Computed values

A neutral Sc antisite on the Pt site (site 2 of 2) in Sc5Pt4Ga (space group No. 123) (supercell size: 40 atoms, reference: pure elements) was studied in PET-MAD-S 1.6 (machine-learned potential), where its formation energy E_f equals 2.5 eV. A freestanding sheet of HfSTe (space group No. 6) (2 layers thick) was studied in rev-vdW-DF2, where its work function φ equals 5.1 eV. Within PET-OMat-S (machine-learned potential), TiCoGe (space group No. 62) is found to have an incompressibility of 156 GPa. A (100)-oriented slab of Ba2CdB2O6 (ca. 8 Å thick) was studied in DFT (PBEsol), where its unit-cell parameter a equals 5.335 angstrom, its lattice constant b equals 6.521 angstrom, its mean nearest-neighbour distance equals 1.707 angstrom and its thickness d from the bottommost to the topmost atom equals 7.991 angstrom. The (010) facet of ZrMnP (space group No. 62) (film thickness 5.4 Å) was studied in HSE06 hybrid DFT, where its average DOS within approximately ±0.2 eV of the Fermi level equals 0.399 states/eV per atom, its spin polarization ratio near the Fermi energy equals 24.99 % and its largest local spin magnetic moment μ_spin equals 3.829 μ_B. The (010) surface of ScHf5C6 (space group C2/m) (14.7 Å film) was studied in HSE06 hybrid DFT, where its calculated energy gap equals 0.0 eV. Within PET-OMat-S (machine-learned potential), Co4Ni8Cu (space group C2/m) is found to have a min. optical phonon freq. at Γ (imag. as negative) of 91.30 cm^-1. Within r2SCAN meta-GGA, the (101) facet of ZrTa5Nb4 (space group No. 123) (film thickness 9.7 Å) is found to have a calculated energy gap of 0.0 eV. Within vdW-DF3-opt1, the (10-10) surface of CaMgCu (space group P-62m) (19.5 Å film) is found to have a work function φ of 3.0 eV. Y2Ni3MnGe4 (space group No. 21) was studied in r2SCAN meta-GGA (remark: not the ground state), where its unit-cell parameter a equals 5.703 angstrom, its lattice constant b equals 5.712 angstrom and its c equals 10.01 angstrom. Within DFT (PBEsol), Se replacing Al in zinc-blende AlP (1-in-27 replacement) (remark: doubtful) is found to have a calculated largest eigenvalue gap in the neighborhood of the Fermi level of 0.464 eV. As measured, undoped AlP (F-43m) has a band gap of 2.5 eV (0 K). Within r2SCAN meta-GGA, the (110) facet of Fe3CoNi (space group No. 99) (film thickness 6.9 Å) is found to have a magnetization M of 2.2 μB per atom. CaNi2Zn3 (space group No. 191) was studied in r²SCAN+rVV10 (remark: doubtful), where its average DOS within approximately ±0.4 eV of the Fermi level equals 0.437 states/eV per atom. Within DFT-LDA, the (010) facet of Al2Si2O7 (space group No. 12) (film thickness 8.1 Å) is found to have an ionisation energy of 8.0 eV. Within HSE06 hybrid DFT, the (10-10) facet of Pb2SnS2Se (space group No. 164) (film thickness 10.9 Å) is found to have a calculated direct band gap of 1.208 eV. Within PET-OMat-S (machine-learned potential), a neutral Ba monovacancy (site 1 of 2) in Ba6PtAu2Zn (space group No. 146) (supercell size: 30 atoms, reference: pure elements) is found to have a formation energy E_f of 1.2 eV.